Task: estimate the DFT (r2SCAN) result for a (11-20)-oriented surface of Mg₂HgZnTe₄ in P3m1 (6.7 Å film).
Answer: mean distance to the nearest neighbour 2.702 Å, distance between the film's outermost nuclei 5.120 Å and shortest distance between two atoms 2.572 Å

Q: What does DFT (r2SCAN) give for the (100) surface of Ni2HfGe2 in I4/mmm (3.8 Å film)?
A: The mean distance to the nearest neighbour is 2.363 Å, the distance between the film's outermost nuclei is 2.666 Å and the shortest distance between two atoms is 2.280 Å.

Q: What does DFT (r2SCAN) give for a (100)-oriented surface of FeTi₂Si₂ in P4/mbm (6.0 Å film) (remark: doubtful)?
A: The mean distance to the nearest neighbour is 2.462 Å, the distance between the film's outermost nuclei is 5.129 Å and the shortest distance between two atoms is 2.399 Å.

Q: What does hybrid DFT (HSE06) give for the (010) surface of Mg2Cd2HgS5 in Cm (8.2 Å film)?
A: The mean distance to the nearest neighbour is 2.430 Å, the distance between the film's outermost nuclei is 6.573 Å and the shortest distance between two atoms is 2.368 Å.

Q: What does DFT (r2SCAN) give for the (110) surface of Mg3TiNi4 in P4/mmm (10.5 Å film)?
A: The mean distance to the nearest neighbour is 2.516 Å, the distance between the film's outermost nuclei is 8.732 Å and the shortest distance between two atoms is 2.344 Å.

Q: What does DFT (r2SCAN) give for the (10-11) surface of Mg2LaAs2 in P-3m1 (10.0 Å film)?
A: The mean distance to the nearest neighbour is 2.689 Å, the distance between the film's outermost nuclei is 9.204 Å and the shortest distance between two atoms is 2.545 Å.

Q: What does DFT (r2SCAN) give for a (101)-oriented surface of ε-Ti₂N in P4₂/mnm (10.2 Å film)?
A: The mean distance to the nearest neighbour is 2.036 Å, the distance between the film's outermost nuclei is 8.730 Å and the shortest distance between two atoms is 1.999 Å.

Task: estimate the DFT (r2SCAN) result for a (010)-oriented surface of Au₆Ag₅Ge in C2/m (8.6 Å film).
Answer: mean distance to the nearest neighbour 2.751 Å, distance between the film's outermost nuclei 7.256 Å and shortest distance between two atoms 2.635 Å

Q: What does DFT (r2SCAN) give for a (010)-oriented surface of Sc₄HfN₅ in Immm (6.7 Å film)?
A: The mean distance to the nearest neighbour is 2.197 Å, the distance between the film's outermost nuclei is 4.495 Å and the shortest distance between two atoms is 2.111 Å.

Task: estimate the DFT (PBEsol) result for a (10-11)-oriented surface of U₂PN₂ in P-3m1 (8.7 Å film).
Answer: mean distance to the nearest neighbour 2.263 Å, distance between the film's outermost nuclei 7.684 Å and shortest distance between two atoms 2.067 Å

Q: What does DFT (r2SCAN) give for a (11-20)-oriented surface of SrRhAs in P6₃/mmc (8.3 Å film)?
A: The mean distance to the nearest neighbour is 2.606 Å, the distance between the film's outermost nuclei is 6.309 Å and the shortest distance between two atoms is 2.302 Å.

Task: estimate the HSE06+D3 result for an isolated sheet of ordered Hf₀.₈Zr₀.₂Se₂ in C2/m (1 layer).
Answer: mean distance to the nearest neighbour 2.664 Å, height between the outermost atoms 3.123 Å, lattice constant a 6.494 Å and lattice constant b 18.75 Å